ZnSiN$_2$ [R3m] (at 3 GPa) was studied in HSE06 hybrid DFT, where its calculated band gap equals 2.11 eV.